Calculated properties

rev-vdW-DF2 gives MgPb3O4 (space group I4mm) (+0.75% biaxial strain in the (001) plane) an energy relative to the unstrained cell of 0.780 meV/atom and a mean in-plane stress, positive in tension of 0.875 GPa.

MACE-MPA-0 (machine-learned potential) gives KLaSiS4 (space group No. 11) (-1.5% uniaxial strain along [100], other dimensions held) an energy relative to the unstrained cell of 1.053 meV/atom and a uniaxial stress, positive in tension of -0.846 GPa.